Computed values

DFT-r2SCAN gives orthorhombic Pt₃Sr₂Si₅ [Ibam] an AU of 0.43. DFT-r2SCAN predicts that ZrTi2In5 [I4/mmm] has an AU of 0.15. DFT-r2SCAN predicts that LaPdGa2Si [Imm2] has an AU of 0.12. DFT-r2SCAN gives tetragonal In₂Ni₆C [P4/mmm] an AU of 0.16. DFT-r2SCAN gives hexagonal Sc₄AuN₃ [P6₃/mmc] an AU of 0.11. DFT-r2SCAN gives tetragonal Pt₆VSb [P4/mmm] an AU of 0.15. DFT-r2SCAN predicts that tetragonal Ga₃Cu₄Ca₂Ge [P4̄m2] has an AU of 0.75. DFT-r2SCAN gives tetragonal IrCoMn₄Si₂ [P4̄m2] an AU of 4.0. DFT-r2SCAN gives monoclinic Al₈W₂V [C2/m] an AU of 0.50. DFT-r2SCAN gives hexagonal Sc₆SiBi₂ [P6̄2m] an AU of 0.11. DFT-r2SCAN gives tetragonal GaCu₂CaS₄ [I4̄2m] an AU of 0.82. r2SCAN+U predicts that trigonal IrScMnO₆ [P3̄1c] has an AU of 0.61.